First-principles data

r2SCAN meta-GGA gives a Ga atom (bonded to 4 O; 3.03 Å from the defect) at interstitial H (charge -1; as H on metal; nearest metals Ga at 1.5 Å, Ga at 3.0 Å, Ga at 3.1 Å, Ga at 3.1 Å and Ga at 3.2 Å) in amorphous form of Ga₂O₃ (remark: such values missed their lab check; a learned potential made the glass; usually not the lowest form at this charge) a C_Q(⁷¹Ga) of -26.0 MHz and an electric-field-gradient (EFG) asymmetry η of 0.70.
r2SCAN with semicore states gives a Ga atom (bonded to 4 O at 1.83 to 1.91 Å) (the lower in coupling of 2 such) in In-Ga-O in the amorphous phase (In:Ga at. ratio 3:1) (defect-free, melt-quenched sample 3) (remark: such values missed their lab check; a learned potential made the glass; the sign means little, as η is near 1) a C_Q(⁷¹Ga) of -9.9 MHz.
LAK on r2SCAN geometries gives a Ga atom (bonded to 5 O at 1.86 to 2.07 Å) in amorphous InGaZnO4 (cooled at 3 K/ps) (defect-free, quenched sample 4) (remark: such values missed their lab check; a learned potential made the glass) a C_Q(⁷¹Ga) of -18.4 MHz.
r2SCAN meta-GGA predicts that a Ga atom (bonded to 5 O; 3.84 Å from the defect) at interstitial H (charge +1; as a hydroxyl; nearest metals Ga at 2.5 Å, Ga at 2.5 Å, Zn at 2.5 Å, Zn at 2.5 Å and Ga at 2.6 Å) in Ga-Zn-O in the amorphous phase (Ga:Zn at. ratio 5:1) (remark: such values missed their lab check; a learned potential made the glass; includes a lasting rearrangement of the glass) has a C_Q(⁷¹Ga) of 20.4 MHz and an electric-field-gradient (EFG) asymmetry η of 0.09.